Computed values

Within PBEsol on r²SCAN geometries, B on Ta's site in amorphous Ru50Ta50 (mean over sites) (remark: not checked against measurements; a learned potential made the glass; only 1 site gave a value; sites were chosen for an easy hop of the host's atom) is found to have a migration barrier into a neighboring Ta vacancy of 0.86 eV. Within r²SCAN, Be_Ta in a-TaN (averaged over sites) (remark: not checked against measurements; a learned potential made the glass; some hops don't start from their lowest state; some hops end in hardly any well; sites were chosen for an easy hop of the host's atom) is found to have a migration barrier into a neighboring Ta vacancy of 0.82 eV. Mg_Ta in a-Ta4N5 (averaged over sites) was studied in r²SCAN (remark: not checked against measurements; a learned potential made the glass; only 2 sites gave a value; sites were chosen for an easy hop of the host's atom), where its migration barrier into a neighboring Ta vacancy equals 0.41 eV. Au on Ta's site in amorphous Ta36Si14N50 (mean over sites) was studied in RPBE on r²SCAN geometries (remark: not checked against measurements; a learned potential made the glass; the glass settled further at some sites; only 1 site gave a value; sites were chosen for an easy hop of the host's atom), where its migration barrier into a neighboring Ta vacancy equals 0.42 eV. Rh_Ta in a-Ta2N (averaged over sites) was studied in PBEsol on r²SCAN geometries (remark: not checked against measurements; a learned potential made the glass; only 2 sites gave a value; sites were chosen for an easy hop of the host's atom), where its migration barrier into a neighboring Ta vacancy equals 0.57 eV. Within PBEsol on r²SCAN geometries, P_Ta in a-Ta2N (averaged over sites) (remark: not checked against measurements; a learned potential made the glass; only 2 sites gave a value; sites were chosen for an easy hop of the host's atom) is found to have a migration barrier into a neighboring Ta vacancy of 0.60 eV. Within PBEsol on r²SCAN geometries, Na_Ta in a-Ru37Ta37N26 (averaged over sites) (remark: not checked against measurements; a learned potential made the glass; some hops end in hardly any well; only 2 sites gave a value; sites were chosen for an easy hop of the host's atom) is found to have a migration barrier into a neighboring Ta vacancy of 0.47 eV and a difference in vacancy-mediated diffusion activation energy from Ta self-diffusion, taken as barrier difference less vacancy binding energy of -0.78 eV. Al_Ta in a-TaN (averaged over sites) was studied in RPBE on r²SCAN geometries (remark: not checked against measurements; a learned potential made the glass; some hops don't start from their lowest state; some hops end in hardly any well; sites were chosen for an easy hop of the host's atom), where its migration barrier into a neighboring Ta vacancy equals 0.34 eV. Within RPBE on r²SCAN geometries, Ru on Ta's site in amorphous Ru50Ta50 (mean over sites) (remark: not checked against measurements; a learned potential made the glass; only 2 sites gave a value; sites were chosen for an easy hop of the host's atom) is found to have a migration barrier into a neighboring Ta vacancy of 1.55 eV. Within RPBE on r²SCAN geometries, In on Ta's site in amorphous Ta4N5 (mean over sites) (remark: not checked against measurements; a learned potential made the glass; only 1 site gave a value; sites were chosen for an easy hop of the host's atom) is found to have a migration barrier into a neighboring Ta vacancy of 0.74 eV and a difference in vacancy-mediated diffusion activation energy from Ta self-diffusion, taken as barrier difference less vacancy binding energy of -0.18 eV. Within r²SCAN, Cu_Ta in a-Ta39Al14N47 (averaged over sites) (remark: not checked against measurements; a learned potential made the glass; sites were chosen for an easy hop of the host's atom) is found to have a migration barrier into a neighboring Ta vacancy of 0.32 eV. B_Ta in a-TaN (averaged over sites) was studied in PBEsol on r²SCAN geometries (remark: not checked against measurements; a learned potential made the glass; some hops don't start from their lowest state; sites were chosen for an easy hop of the host's atom), where its migration barrier into a neighboring Ta vacancy equals 1.71 eV. Ag on Ta's site in amorphous TaC (mean over sites) was studied in RPBE on r²SCAN geometries (remark: not checked against measurements; a learned potential made the glass; other atoms move most in some hops; some hops don't start from their lowest state; only 2 sites gave a value; sites were chosen for an easy hop of the host's atom), where its migration barrier into a neighboring Ta vacancy equals 0.38 eV. Within PBEsol on r²SCAN geometries, Ru_Ta in a-TaN (averaged over sites) (remark: not checked against measurements; a learned potential made the glass; some hops don't start from their lowest state; sites were chosen for an easy hop of the host's atom) is found to have a migration barrier into a neighboring Ta vacancy of 0.59 eV. Within r²SCAN, Au_Ta in a-Ta4N5 (averaged over sites) (remark: not checked against measurements; a learned potential made the glass; only 1 site gave a value; sites were chosen for an easy hop of the host's atom) is found to have a migration barrier into a neighboring Ta vacancy of 1.01 eV. Within r²SCAN, Mo_Ta in a-Ta50Si20N30 (averaged over sites) (remark: not checked against measurements; a learned potential made the glass; the electronic state varies in some hops; sites were chosen for an easy hop of the host's atom) is found to have a migration barrier into a neighboring Ta vacancy of 1.76 eV and a difference in vacancy-mediated diffusion activation energy from Ta self-diffusion, taken as barrier difference less vacancy binding energy of -0.15 eV. P_Ta in a-TaN (averaged over sites) was studied in RPBE on r²SCAN geometries (remark: not checked against measurements; a learned potential made the glass; some hops don't start from their lowest state; sites were chosen for an easy hop of the host's atom), where its migration barrier into a neighboring Ta vacancy equals 0.58 eV. Within r²SCAN, Ru_Ta in a-Ta2N (averaged over sites) (remark: not checked against measurements; a learned potential made the glass; sites were chosen for an easy hop of the host's atom) is found to have a migration barrier into a neighboring Ta vacancy of 0.39 eV. La_Ta in a-Ta4N5 (averaged over sites) was studied in PBEsol on r²SCAN geometries (remark: not checked against measurements; a learned potential made the glass; sites were chosen for an easy hop of the host's atom), where its migration barrier into a neighboring Ta vacancy equals 1.27 eV. Ir_Ta in a-TaB2 (averaged over sites) was studied in PBEsol on r²SCAN geometries (remark: not checked against measurements; a learned potential made the glass; sites were chosen for an easy hop of the host's atom), where its migration barrier into a neighboring Ta vacancy equals 0.82 eV. Within PBEsol on r²SCAN geometries, Sb_Ta in a-Ta2N (averaged over sites) (remark: not checked against measurements; a learned potential made the glass; only 1 site gave a value; sites were chosen for an easy hop of the host's atom) is found to have a migration barrier into a neighboring Ta vacancy of 1.63 eV. Within r²SCAN, Al on Ta's site in amorphous Ta50N32O18 (mean over sites) (remark: not checked against measurements; a learned potential made the glass; other atoms move most in some hops; some hops don't start from their lowest state; sites were chosen for an easy hop of the host's atom) is found to have a migration barrier into a neighboring Ta vacancy of 0.81 eV and a difference in vacancy-mediated diffusion activation energy from Ta self-diffusion, taken as barrier difference less vacancy binding energy of -1.09 eV. Within PBEsol on r²SCAN geometries, Au_Ta in a-Ta2N (averaged over sites) (remark: not checked against measurements; a learned potential made the glass; only 2 sites gave a value; sites were chosen for an easy hop of the host's atom) is found to have a migration barrier into a neighboring Ta vacancy of 0.25 eV. Within PBEsol on r²SCAN geometries, Sn_Ta in a-Ta50Si20N30 (averaged over sites) (remark: not checked against measurements; a learned potential made the glass; some hops end in hardly any well; sites were chosen for an easy hop of the host's atom) is found to have a migration barrier into a neighboring Ta vacancy of 0.73 eV and a difference in vacancy-mediated diffusion activation energy from Ta self-diffusion, taken as barrier difference less vacancy binding energy of -1.59 eV.